Simulation summary

r²SCAN+rVV10 predicts that a lone H2O molecule on free-standing graphene with an N_4-divacancy complex, i.e. 4 rim atoms replaced by N (physisorbed) (remark: the molecule can also react with the sheet) has a perpendicular distance d of the centre of mass from the sheet's central plane of 2.29 Å, a lateral distance of the center of mass from the defect center of 0.33 Å, an angle between the line from the molecule's O to the mean of its H and the normal that points away from the sheet of 136 degrees, a Bader charge of the molecule of -0.02 e, a minimum H(molecule)–N(membrane) separation of 2.10 Å and a longest of the molecule's O-H bond lengths of 0.978 Å.